DFT results

With HSE06 on r²SCAN geometries, we obtain for an O atom (neighbours Ga at 1.81 Å (which has 4 O), Zn at 1.97 Å (4 O), In at 2.15 Å (5 O); 2.81 Å from the defect) at an O vacancy (charge +1; the missing O was bonded to 2 In and 1 Ga; nearest metals Ga at 1.3 Å, In at 1.9 Å, In at 2.7 Å, Ga at 3.3 Å and Zn at 3.6 Å) in InGaZnO₄ (amorphous, low density, 5.53 g/cm³) (remark: not checked against measurements; a learned potential made the glass; this form is never the stable one in HSE06) an isotropic hyperfine interaction constant of the ¹⁷O nucleus of -26.8 MHz, a ¹⁷O HFC tensor principal value of least magnitude of -16.5 MHz, a principal ¹⁷O hyperfine coupling constant of intermediate magnitude of -16.5 MHz and a largest-magnitude principal value of the ¹⁷O hyperfine tensor of -47.4 MHz.
With r²SCAN ΔSCF on r²SCAN+rVV10 geometries, we obtain for a Cl atom (bonded to Si of the surface; one of 2 alike) of reacted Cl2 (split into 2 × Cl (on Si)) on Si(111) with a full monolayer of H, one bound to each top Si atom (coverage 0.87 per nm²) (remark: other products may be lower) a Cl 2p3/2 binding energy (referenced to the vacuum level of the adsorbate-free surface, calibrated to one measured line) of 203.60 eV.
Calculations on a Si atom (in H2ISi; bonded to 2 H and I, and to Ta of the surface) of reacted SiH2I2 (split into H2ISi (on Ta) and I (on Ta)) on bare cubic TaN(100), distorted (coverage 0.65 per nm²) with r²SCAN ΔSCF on r²SCAN+rVV10 geometries (remark: its lab check passed, but had no case like this; the thin slab distorts; the surface is metastable, as it has a lower form; the slab is probably too thin, so it may be 0.4 eV off; other products may be lower) yield a Si 2p3/2 binding energy (referenced to the Fermi level, calibrated to one measured line) of 100.14 eV.
With one-shot HSE06 on r²SCAN+rVV10 orbitals and geometries, we obtain for a freestanding anatase-phase (I41/amd) TiO₂ nanosheet with (101) faces and 4 cation layers (2×1 cell, with 2 × (O replaced by NH) on each face per 39 Å² cell) (remark: not checked against measurements; sensitive to the arrangement of H; one-shot gaps come out too wide in this compound; the k-mesh can miss a band edge) an electron affinity from the bulk CBM, averaged over both surfaces of 3.08 eV.
With r²SCAN+rVV10, we obtain for RuO4 adsorbed on a full inhibitor layer of pyrrole (bound by pyrrole → C4H4N* + ½ H2; 3.9 per nm²) on pristine TiN(100) (1.78 nm² cell) (remark: not checked against measurements; the inhibitors move aside, over an unknown barrier) a ΔE_ads for the molecularly adsorbed state (negative = stable) of -5.48 eV.
With CCSD(T)//ωB97X-D3(BJ), we obtain for the gas-phase ion-pair formation e⁻ + AlH2(NEt2) → AlH2⁻ + NEt2⁺ (rearranged) + e⁻ (remark: not checked against measurements) a thermochemical threshold at 0 K of 8.08 eV.
With r2SCAN, we obtain for a B interstitial (Bᵢ) in zinc-blende Si₀.₅Ge₀.₅ (an ordered alloy, net spin 1 μB at charge 0 and 0 μB at charge -1, in a metastable form at charge 0) (remark: one charge is never the lowest (negative U); such energies were too low in their lab check) a photon energy of vertical emission on electron capture at charge 0, if radiative of 0.19 eV and a vertical photoionization energy for hole emission from charge state 0 of 0.58 eV.
Calculations on gaseous Ir(SiH3) (name: (silyl)iridium) with ωB97X-D3(BJ) yield a Hirshfeld charge on Ir of 0.10 e, a net Hirshfeld charge of the SiH3 fragment of -0.10 e, an unpaired spin population on iridium from Hirshfeld analysis of 1.98 and a Hirshfeld-partitioned spin population of the silyl substituent of 0.02.